Simulation summary

| compound | space group | case | method | result |
|---|---|---|---|---|
| Cd₂Zr₃O₈ | C2/m | -2.4% uniaxial strain along [001], other dimensions held | r2SCAN | mean distance to the nearest neighbour 2.086 Å; shortest distance from O to its first shell of neighbours 2.044 Å; longest distance from O to its first shell of neighbours 2.345 Å |
| ZnAl2O4 spinel | Fd-3m | -2.25% uniaxial strain along [111], other dimensions held | r2SCAN | mean distance to the nearest neighbour 1.901 Å; shortest distance from Zn to its first shell of neighbours 1.920 Å; longest distance from Zn to its first shell of neighbours 1.933 Å |
| Ti₃Sn | Pm3̄m | +1% uniaxial strain along [111], other dimensions held | r2SCAN | mean distance to the nearest neighbour 2.937 Å; shortest distance from Ti to its first shell of neighbours 2.937 Å; longest distance from Ti to its first shell of neighbours 2.957 Å |
| PbFBr | P4/nmm | on the lattice of PbFCl | HSE06 | mean distance to the nearest neighbour 2.722 Å; mean distance from the Br site to its 13 nearest neighbours 3.345 Å |
| Cs₂NaInBr₄ | P2/m | on the lattice of Cs2NaInI4 | r2SCAN | mean distance to the nearest neighbour 3.519 Å; mean distance from the Br site to its 6 nearest neighbours 3.640 Å |
| La₂NiSi | R3m | on the lattice of La2NiGa | r2SCAN | mean distance to the nearest neighbour 2.790 Å; mean distance from the Si site to its 3 nearest neighbours 2.566 Å |
| CrSnO₂ | P6₃/mmc | +1.5% biaxial strain in the (11-20) plane, other dimensions held | r2SCAN | mean distance to the nearest neighbour 2.106 Å; shortest distance from Cr to its first shell of neighbours 2.030 Å; longest distance from Cr to its first shell of neighbours 2.042 Å |
| LiLa₂AuO₂Te₂ | P4̄m2 | on the lattice of LiLa2AuO2Se2 | r2SCAN | mean distance to the nearest neighbour 2.538 Å; mean distance from the Te site to its 4 nearest neighbours 2.708 Å |
| PdF₄ | Fdd2 | +2.4% biaxial strain in the (001) plane, other dimensions held | r2SCAN | mean distance to the nearest neighbour 1.889 Å; shortest distance from Pd to its first shell of neighbours 1.843 Å; longest distance from Pd to its first shell of neighbours 2.048 Å |
| PdSeO3 | P21/m | -2.4% biaxial strain in the (001) plane, other dimensions held | r2SCAN+rVV10 | mean distance to the nearest neighbour 1.780 Å; shortest distance from Pd to its first shell of neighbours 2.003 Å; longest distance from Pd to its first shell of neighbours 2.019 Å |
| SrPtTeO6 | P312 | -4.5% biaxial strain in the (0001) plane, other dimensions held | r2SCAN | mean distance to the nearest neighbour 1.974 Å; shortest distance from O to its first shell of neighbours 1.911 Å; longest distance from O to its first shell of neighbours 1.975 Å |
| Ag₂CdGeTe₂Se₂ | C2 | +1.5% biaxial strain in the (100) plane, other dimensions held | r2SCAN | mean distance to the nearest neighbour 2.572 Å; shortest distance from Ag to its first shell of neighbours 2.665 Å; longest distance from Ag to its first shell of neighbours 2.798 Å |
| W₂Mo₂Al₃Pt | Cmm2 | on the lattice of W2Mo2Ir3Pt | PBEsol | mean distance to the nearest neighbour 2.615 Å; mean distance from the Al site to its 12 nearest neighbours 2.747 Å |
| BeHg₃S₂Se₂ | Fmm2 | +2% biaxial strain in the (001) plane, other dimensions held | HSE06 | mean distance to the nearest neighbour 2.351 Å; shortest distance from Be to its first shell of neighbours 2.123 Å; longest distance from Be to its first shell of neighbours 2.321 Å |
| GaAlSe₃ | R3c | on the lattice of GaAlS3 | r2SCAN | mean distance to the nearest neighbour 2.379 Å; mean distance from the Se site to its 4 nearest neighbours 2.441 Å |
| PtZrF6 | R-3 | - | PBEsol | mean distance to the nearest neighbour 2.033 Å; mean distance from the Pt site to its 6 nearest neighbours 2.178 Å |